{"compound": "Cu1 Pt2 Y1", "space_group": "I4/mmm, tetragonal", "system": "(100)-oriented surface, 10.2 Å film", "method": "DFT (r2SCAN)", "average nearest-neighbor distance ⟨dNN⟩ [angstrom]": 2.784, "height difference between the highest and lowest nuclei in the film [angstrom]": 8.617, "shortest interatomic distance [angstrom]": 2.686}
{"compound": "Ba2 La1 O3", "system": "slab model of the (001) surface, about 12 Å thick (on the ordered crystal's own axes), with Ca for the outermost Ba", "method": "DFT (PBEsol)", "average nearest-neighbor distance ⟨dNN⟩ [angstrom]": 2.392, "separation of the outermost nuclei along the surface normal [angstrom]": 8.984, "distance from a substituted site to the nearest host atom in the film [angstrom]": 2.260}
{"compound": "Ni2 Rh7", "space_group": "P-31m, trigonal", "system": "(10-10)-oriented surface, 7.9 Å film", "method": "DFT (r2SCAN)", "average nearest-neighbor distance ⟨dNN⟩ [angstrom]": 2.506, "height difference between the highest and lowest nuclei in the film [angstrom]": 6.454, "shortest interatomic distance [angstrom]": 2.415}
{"compound": "GaAlP2", "space_group": "P21/m", "system": "(001) surface, 19.3 Å film", "method": "hybrid DFT (HSE06)", "average nearest-neighbor distance ⟨dNN⟩ [angstrom]": 2.317, "height difference between the highest and lowest nuclei in the film [angstrom]": 18.09, "shortest interatomic distance [angstrom]": 2.207}